- amorphous 3:2:1 indium-gallium-zinc oxide, In atom (bonded to 6 O; 3.40 Å from the defect) at an O vacancy holding one H (charge -1; as H on metal; the missing O was bonded to 2 In and 2 Ga; nearest metals Ga at 1.6 Å, Ga at 1.7 Å, In at 2.5 Å, In at 2.9 Å and In at 3.5 Å): r2SCAN (remark: not checked against measurements; a learned potential made the glass; metals trap two of the electrons, and in HSE06 such forms are almost never as stable as charge +1; includes a lasting rearrangement of the glass; without the cell's charged background, about 0.2 eV higher per unit of positive charge; with the core hole its sign may differ) initial-state chemical shift of the In 1s binding energy from its mean in the defect-free film -0.35 eV, In 1s binding energy shift in the initial-state approximation, relative to the same atom without the defect 0.02 eV
- reactant complex of the gas-phase protolysis SiH(N(CH3)2)3 + HCOOH → SiH(N(CH3)2)2(OCHO) + HN(CH3)2, 2S+1 = 1: ωB97X-D3(BJ) ΔS(298 K, 1 bar) relative to separated reactants -166.3 J/(mol K), Hirshfeld group charge Q of the atoms originating from the first reactant 0.10 e
- monoclinic hafnia, complex of indium replacing hafnium and zirconium replacing hafnium (In(Hf)–Zr(Hf)), charge 0, spin 1/2, about C1 symmetry, nucleus: Zr with 7 O at 2.02 to 2.27 Å, part of the defect, 3.87 Å from the atom with the most spin: PBEsol on HSE06 geometries CQ(⁹¹Zr) -27.0 MHz, spin-up minus spin-down electron count in the atom's Voronoi cell -0.001 electrons
- nickel monosilicide (NiSi) (space group Pnma), suspended (001)-oriented film, 1.11 nm in thickness,, atomic layers: 16, termination: Si on Ni (both surfaces), as-cut outer layer spacing: 0.59 Å, adsorbate: F (ordered, top surface), coverage: 5.9 atoms/nm²: r2SCAN (remark: this method missed its lab check on elements' work functions) average work function of the top and bottom surfaces 5.11 eV